a learned potential, on a structure that the potential relaxed and DFT didn't predicts that orthorhombic Hf2B2O7 [Pnma] has a MLIP-relaxed volume (no DFT relaxation) of 9.62 Å³ per atom, a formation energy from a machine-learning potential on its own relaxed structure without DFT relaxation of -3.360 eV/atom and an energy relative to competing phases from a machine-learning potential, on a geometry optimized with the potential but not with DFT of 18 meV/atom. a learned potential, on a structure that the potential relaxed and DFT didn't predicts that orthorhombic Nb2WCN2 [Amm2] has a MLIP-relaxed volume (no DFT relaxation) of 10.58 Å³ per atom, a formation energy from a machine-learning potential on its own relaxed structure without DFT relaxation of -0.863 eV/atom and an energy relative to competing phases from a machine-learning potential, on a geometry optimized with the potential but not with DFT of 50 meV/atom. a learned potential, on a structure that the potential relaxed and DFT didn't gives NaMoAs [P63/m] a MLIP-relaxed volume (no DFT relaxation) of 23.10 Å³ per atom, a formation energy from a machine-learning potential on its own relaxed structure without DFT relaxation of -0.303 eV/atom and an energy relative to competing phases from a machine-learning potential, on a geometry optimized with the potential but not with DFT of 83 meV/atom. a learned potential, on a structure that the potential relaxed and DFT didn't predicts that monoclinic BaHo3O11H12F [Pm] has a MLIP-relaxed volume (no DFT relaxation) of 9.31 Å³ per atom, a formation energy from a machine-learning potential on its own relaxed structure without DFT relaxation of -2.078 eV/atom and an energy relative to competing phases from a machine-learning potential, on a geometry optimized with the potential but not with DFT of 74 meV/atom. a learned potential, on a structure that the potential relaxed and DFT didn't predicts that orthorhombic W4BeB4 [Cmcm] has a MLIP-relaxed volume (no DFT relaxation) of 9.93 Å³ per atom, a formation energy from a machine-learning potential on its own relaxed structure without DFT relaxation of -0.292 eV/atom and an energy relative to competing phases from a machine-learning potential, on a geometry optimized with the potential but not with DFT of 45 meV/atom. a learned potential, on a structure that the potential relaxed and DFT didn't predicts that Ti9C4Bi4 [C2/m] has a MLIP-relaxed volume (no DFT relaxation) of 17.27 Å³ per atom, a formation energy from a machine-learning potential on its own relaxed structure without DFT relaxation of -0.541 eV/atom and an energy relative to competing phases from a machine-learning potential, on a geometry optimized with the potential but not with DFT of 53 meV/atom. a learned potential, on a structure that the potential relaxed and DFT didn't predicts that triclinic BeSi4O9 [P-1] has a MLIP-relaxed volume (no DFT relaxation) of 13.01 Å³ per atom, a formation energy from a machine-learning potential on its own relaxed structure without DFT relaxation of -3.152 eV/atom and an energy relative to competing phases from a machine-learning potential, on a geometry optimized with the potential but not with DFT of 34 meV/atom. a learned potential, on a structure that the potential relaxed and DFT didn't gives BaCe4N6 [P2/m] a MLIP-relaxed volume (no DFT relaxation) of 18.60 Å³ per atom, a formation energy from a machine-learning potential on its own relaxed structure without DFT relaxation of -1.298 eV/atom and an energy relative to competing phases from a machine-learning potential, on a geometry optimized with the potential but not with DFT of 80 meV/atom.